[Sr(C2H4NO2)(H2O)7]+ in aqueous media, dodecahedral, singlet, ligand bound by 1 carboxyl O; ligand, in any protonation state: glycinate by ωB97M-V/SMD//B3LYP-D4 with no outer waters → Sr–O(carboxyl) Wiberg bond index 0.05, min. Sr–O(aqua) Wiberg bond order (WBO) 0.04, largest Sr–water Wiberg bond order 0.06